First-principles data

r²SCAN predicts that BaNb3O8 (space group Amm2) has a density of 5.44 g/cm³, an energy above competing phases of 84 meV/atom, a cohesive energy of 6.63 eV/atom and a states at Fermi level of 0.24 per eV per atom.